Simulation summary

At the r2SCAN meta-GGA level, the (11-20) surface of Al3AsInSb3 [No. 160] (film 17.3 angstroms in thickness) shows a specific surface energy of 1.0 J/m². At the DFT (PBE) level, the (100) surface of Pb4S3Te [C2/m] (7.1 Å film) shows a specific surface energy of 0.5 J/m². According to PET-OMAD-S (machine-learned potential), the (11-20) surface of AsGa3Sb2 [No. 156] (film 6.4 angstroms in thickness) has a specific surface energy of 0.5 J/m². At the EAM (force field) level, the (110) surface of Fe2PtNi [Pmmm] (4.3 Å film) shows a specific surface energy of 2.1 J/m². According to DFT (PBEsol), the (100) surface of indium gallium aluminum arsenide In2Ga2AlAs5 [No. 44] (film 4.1 angstroms in thickness) has a specific surface energy of 0.5 J/m². In experiments on Ni (fcc, Fm-3m), the mean surface energy is 1.8 J/m². At the EAM (force field) level, the (111) surface of Ni (nickel) [No. 225] (film 16.0 angstroms in thickness) shows a specific surface energy of 1.4 J/m². At the PET-MAD-S 1.6 (machine-learned potential) level, the (11-20) surface of delta-WN [P-6m2] (4.3 Å film) shows a specific surface energy of 2.2 J/m². According to DFT (PBEsol), the (010) surface of Ge2Sc2SeTe4 [No. 8] (film 8.6 angstroms in thickness) has a specific surface energy of 0.3 J/m².